First-principles data

* W_Si defect at a site 2.1 Å beneath the Ru/Si-terminated (110) surface of CsCl-structured RuSi: rev-vdW-DF2 height of the tungsten atom over the uppermost atoms of the pristine surface -2.00 Å, off-center displacement of W 0.11 Å, nearest-neighbor W–Ru distance 2.47 Å, nearest-neighbor W–Si distance 2.89 Å, net Bader charge of W 0.98 e, maximum host-atom displacement 0.13 Å
* W substituting for one Ru atom at a depth of 3.0 Å in Ru(10-10): rev-vdW-DF2 height of the tungsten atom over the uppermost atoms of the pristine surface -2.99 Å, off-center displacement of W 0.02 Å, nearest-neighbor W–Ru distance 2.65 Å, net Bader charge of W 0.85 e, maximum host-atom displacement 0.03 Å
* substitutional W at the Co site 4.3 Å below the Co/Si-terminated CoSi(100) surface: rev-vdW-DF2 height of the tungsten atom over the uppermost atoms of the pristine surface -4.25 Å, off-center displacement of W 0.10 Å, nearest-neighbor W–Si distance 2.39 Å, nearest-neighbor W–Co distance 2.72 Å, net Bader charge of W -0.03 e, maximum host-atom displacement 0.18 Å
* W in place of one Si atom in the top plane of the Si-terminated hexagonal MoSi2(10-11) surface: rev-vdW-DF2 height of the tungsten atom over the uppermost atoms of the pristine surface -0.08 Å, off-center displacement of W 0.21 Å, nearest-neighbor W–Si distance 2.48 Å, nearest-neighbor W–Mo distance 2.48 Å, net Bader charge of W 0.16 e, maximum host-atom displacement 0.31 Å
* W in place of one N atom 4.8 Å below the N-terminated ε-TaN(10-11) surface, W relaxes off the site: rev-vdW-DF2 (remark: metastable, as a structure with a displaced host atom lies over 1 eV lower) height of the tungsten atom over the uppermost atoms of the pristine surface -4.32 Å, off-center displacement of W 0.92 Å, nearest-neighbor W–N distance 2.29 Å, nearest-neighbor W–Ta distance 2.30 Å, net Bader charge of W -0.41 e, maximum host-atom displacement 0.72 Å
* W substituting for one Ir atom at a depth of 3.8 Å in Ir(100): rev-vdW-DF2 (remark: the real surface reconstructs, unlike this one) height of the tungsten atom over the uppermost atoms of the pristine surface -3.78 Å, off-center displacement of W 0.01 Å, nearest-neighbor W–Ir distance 2.70 Å, net Bader charge of W 1.17 e, maximum host-atom displacement 0.05 Å
* single W-for-Ti substitution 1.3 Å under the terminating Al plane of Al3Ti(110): rev-vdW-DF2 height of the tungsten atom over the uppermost atoms of the pristine surface -1.35 Å, off-center displacement of W 0.10 Å, nearest-neighbor W–Al distance 2.64 Å, net Bader charge of W -2.37 e, maximum host-atom displacement 0.08 Å
* tungsten incorporated at one Al lattice site 5.8 Å beneath the RuAl(100) surface (Al-terminated): rev-vdW-DF2 height of the tungsten atom over the uppermost atoms of the pristine surface -5.77 Å, off-center displacement of W 0.02 Å, nearest-neighbor W–Ru distance 2.60 Å, nearest-neighbor W–Al distance 3.00 Å, net Bader charge of W 0.81 e, maximum host-atom displacement 0.06 Å